hybrid DFT (HSE06) gives an iron dopant on a cobalt site (FeCo) (site 1 of 2) in LiCoSO₄F in P1̄ (sublattice concentration 1/4) an energy of substitution of -0.13 eV. PET-OMat-S (machine-learned potential) predicts that a tellurium dopant on a bromine site (TeBr) (site 2 of 3) in La₄AuBr₅ in C2/m (sublattice concentration 1/15) has an energy of substitution of 0.76 eV. DFT (PBEsol) predicts that Hf substituting for Ag in hcp Ag in P63/mmc (1 in 36) (remark: doubtful) has an energy of substitution of 0.11 eV. SevenNet-l3i5 (machine-learned potential) gives a tin dopant on a zinc site (SnZn) in Mg₅Zn₃ in P6₃/mcm (sublattice concentration 1/12) an energy of substitution of -0.20 eV. hybrid DFT (HSE06) predicts that a bismuth dopant on a tellurium site (BiTe) (site 3 of 7) in CdHg₄Zn₂Te₇ in Imm2 (sublattice concentration 1/14) (remark: doubtful: it includes the strain energy of another functional's geometry) has an energy of substitution of 1.80 eV. DFT (PBEsol) predicts that Ta substituting for Zr in ZrTiSn in P4/nmm (1 in 8) has an energy of substitution of 1.39 eV. rVV10 gives Fe substituting for Si in CdI2-type SiS2 in P-3m1 (1 in 9) an energy of substitution of 0.46 eV. DFT (r2SCAN) predicts that a silicon dopant on an arsenic site (SiAs) in Ti₄As₃ in I4̄3d (sublattice concentration 1/12) has an energy of substitution of 0.61 eV. DFT (PBEsol) predicts that a boron dopant on a carbon site (BC) (site 1 of 4) in Si₇C₄Ge₃ in P1 (sublattice concentration 1/8) has an energy of substitution of -0.41 eV. DFT (PBEsol) gives Co substituting for Ta (10-fold site) in Ta2Si in Pnma (1 in 16) an energy of substitution of 0.91 eV. DFT (PBEsol) gives Br substituting for S (site 2 of 6) in KP2BiS6 in P21 (1 in 24) (remark: doubtful: it relaxed to a cell whose proportions differ from the given one's by over 8%) an energy of substitution of 0.73 eV. DFT (PBEsol) gives a germanium dopant on a gallium site (GeGa) (site 2 of 2) in Ga₃AlAs₄ in Pmm2 (sublattice concentration 1/12) (remark: doubtful) an energy of substitution of 1.37 eV. r2SCAN+D3(BJ) predicts that an iodine dopant on a selenium site (ISe) (next to 2 Bi and 1 Sb) in BiSbSe₂Te in P1̄ (sublattice concentration 1/12) has an energy of substitution of 0.32 eV. mBEEF predicts that a beryllium dopant on a palladium site (BePd) in CdI2-type palladium ditelluride (sublattice concentration 1/9) (remark: doubtful: it includes the strain energy of another functional's geometry) has an energy of substitution of 1.38 eV. hybrid DFT (HSE06) predicts that a niobium dopant on a tantalum site (NbTa) (11-fold site) in Ta₅Cu₄Ge₄ in P1̄ (sublattice concentration 1/10) (remark: doubtful: it includes the strain energy of another functional's geometry) has an energy of substitution of -0.31 eV. PET-MAD-S 1.6 (machine-learned potential) gives Mg substituting for Cu in Cu2HgGeS2Te2 in Fmm2 (1 in 8) an energy of substitution of -1.60 eV. PET-OMat-S (machine-learned potential) predicts that Cd substituting for Ga (site 2 of 2) in MgZrGa6 in P4/mmm (1 in 24) has an energy of substitution of 0.30 eV. DFT (r2SCAN) gives an yttrium dopant on a lanthanum site (YLa) (13-fold site) in La₆CoTe₂ in P31m (sublattice concentration 1/18) (remark: doubtful: the cells may differ in a second way, such as a distortion that only some of them made, so their differences needn't come from the stated change) an energy of substitution of 0.35 eV. DFT (r2SCAN) predicts that a lutetium dopant on an yttrium site (LuY) in Mg₃Y₃CuSi₂ in P6̄2m (sublattice concentration 1/9) has an energy of substitution of 0.20 eV. r2SCAN+rVV10 gives a magnesium dopant on an indium site (MgIn) (10-fold site) in RhIn₅ in I4/mcm (sublattice concentration 1/20) an energy of substitution of -0.27 eV. r2SCAN+rVV10 predicts that Ti substituting for W in D019 WCo3 in P63/mmc (1 in 6) has an energy of substitution of -1.19 eV. DFT (LDA) gives an antimony dopant on a phosphorus site (SbP) in GaPO₂S₂ in P1 (sublattice concentration 1/6) (remark: doubtful: it includes the strain energy of another functional's geometry) an energy of substitution of 2.84 eV. TM predicts that a niobium dopant on a zirconium site (NbZr) in ZrAu₂Al in Fm3̄m (sublattice concentration 1/8) (remark: doubtful: it includes the strain energy of another functional's geometry) has an energy of substitution of 1.83 eV. DFT (PBEsol) predicts that a sulfur dopant on an antimony site (SSb) (site 6 of 8) in In₃GaSb₄ in Cm (sublattice concentration 1/24) (remark: doubtful) has an energy of substitution of -0.52 eV. PET-OMat-S (machine-learned potential) gives a niobium dopant on a scandium site (NbSc) in NiAs-type scandium monotelluride (sublattice concentration 1/24) an energy of substitution of 2.48 eV. DFT (r2SCAN) gives an aluminum dopant on a silicon site (AlSi) in Ba₂SiS₄ (barium thiosilicate) in Ama2 (sublattice concentration 1/4) an energy of substitution of 0.83 eV. WC predicts that Se substituting for P in BaMg2P2 in I4/mmm (1 in 18) (remark: doubtful: it includes the strain energy of another functional's geometry) has an energy of substitution of -0.75 eV. DFT (PBEsol) predicts that a molybdenum dopant on a sulfur site (MoS) in GaS (gallium(II) sulfide) in R3̄m (sublattice concentration 1/14) (remark: doubtful: it includes the strain energy of another functional's geometry) has an energy of substitution of 5.39 eV. rev-vdW-DF2 gives an indium dopant on a gallium site (InGa) (site 1 of 4) in Ga₂AlNP₂ in Cm (sublattice concentration 1/12) (remark: doubtful: it includes the strain energy of another functional's geometry) an energy of substitution of 0.37 eV. BEEF-vdW predicts that a gallium dopant on a silicon site (GaSi) (site 1 of 4) in HfW₂TiSi₄ in Pm (sublattice concentration 1/16) (remark: doubtful: it includes the strain energy of another functional's geometry) has an energy of substitution of 0.84 eV. DFT (LDA) predicts that S substituting for O (site 2 of 2) in Y3ScO6 in R-3 (1 in 24) (remark: doubtful: it includes the strain energy of another functional's geometry) has an energy of substitution of 3.41 eV. PET-OMat-S (machine-learned potential) gives a cadmium dopant on an aluminum site (CdAl) (4-fold site) in Sr₂Pt₄Al₃Si in C222 (sublattice concentration 1/9) an energy of substitution of 1.10 eV.